| compound | space group | system | functional | remark | result | expt. |
|---|---|---|---|---|---|---|
| MnGaO4H2 | Fdd2 | - | r2SCAN+U | - | density ρ 4.88 g/cm3 | - |
| TlBF4 | I4_1/amd | - | HSE06 hybrid DFT | - | calculated Eg 7.2 eV | - |
| CuBa8S | P-3m1 | - | r2SCAN meta-GGA | - | average volume per atom 54 Å3/atom | - |
| Co2PaSi2 | I4/mmm | - | r2SCAN meta-GGA | - | density ρ 9.15 g/cm3; cohesive energy 5.75 eV atom⁻¹; density of states at the Fermi level 0.489 per eV per atom | - |
| Cs2SiAs2 | Ibam | - | r2SCAN+rVV10 | - | density ρ 4.22 g/cm3; decomposition energy ΔEd (compound minus competing phases) -95 meV/atom; cohesive energy 3.12 eV atom⁻¹ | - |
| Bi4Ba4Te4S7 | C2/m | - | HSE06 hybrid DFT | - | calculated Eg 0.0 eV | - |
| CrN | P63mc | - | GGA-PBE | - | maximum local moment m_max 0.71 μB; Js 0.06 T; absolute DOS spin polarization at EF 27 % | CrN (NaCl type): ordered moment = 2.4 μB (for Cr, low temperature, neutron diffraction) |
| TaK2SbO6 | C2/m | - | r2SCAN meta-GGA | - | density ρ 5.03 g/cm3; decomposition energy ΔEd (compound minus competing phases) 41 meV/atom; cohesive energy 5.24 eV atom⁻¹ | - |
| ZnNH | Cc | - | G0W0 with the Wannier-Mott model (from r2SCAN) | with the binding by the Wannier-Mott model | calculated Eg^opt (G0W0+BSE) 2.41 eV | - |
| Sn2IF3 | Cmcm | - | HSE06 hybrid DFT | - | calculated min. direct gap 3.55 eV; density ρ 4.94 g/cm3; decomposition energy ΔEd (compound minus competing phases) 3 meV/atom | - |
| BiYRa2O6 | Fm-3m | - | r2SCANh | - | net magnetization 0.0 μB per atom | - |
| RbCoF4 | P4/mbm | - | r2SCAN meta-GGA | - | maximum local moment m_max 3.02 μB; Js 0.00 T; energy by which FM order is favored over the best competing order -100 meV per magnetic atom | - |
| RbScSnO4 | Pmn21 | - | r2SCAN+rVV10 | - | E_form -2.6 eV atom⁻¹ | - |
| SiP2O7 | P6_3/m | - | HSE06 hybrid DFT | - | calculated min. direct gap 8.22 eV | - |
| VBeLiO4 | I-4 | - | HSE06 hybrid DFT | - | calculated min. direct gap 5.36 eV | - |
| NiRaI6 | R-3 | spin polarisation off | r2SCAN+rVV10 | - | average volume per atom 36 Å3/atom | - |